Calculated properties

[rev-vdW-DF2//r2SCAN+rVV10] bare m-HfO2(001) in a rearranged geometry after 1:2 exchange of oxygen for bromine at 5.7 O sites/nm², 1.05 nm² cell (remark: a rebuilt layer, which a real surface needn't reach): surface-modification-induced change in vacuum level relative to the electrostatic potential at the slab center = 0.40 eV
[DFT (r2SCAN)] a-InGaZnO4 model prepared by cooling at 3 K/ps, Zn atom (bonded to 4 O; to 5 O without the defect; 3.33 Å from the defect) at an O vacancy holding two H (charge +2; as one H on metal and a hydroxyl; the missing O was bonded to 1 In, 1 Ga and 2 Zn; nearest metals Ga at 1.9 Å, Zn at 2.1 Å, Zn at 2.5 Å, In at 2.6 Å and Ga at 3.5 Å) (remark: not checked against measurements; a learned potential made the glass; includes a lasting rearrangement of the glass; without the cell's charged background, about 0.2 eV higher per unit of positive charge; with the core hole its sign may differ): initial-state Zn 1s core-level binding energy shift relative to the Zn average in the defect-free film = 0.20 eV, initial-state zinc 1s core-electron binding energy minus that of the same atom without the defect = 0.62 eV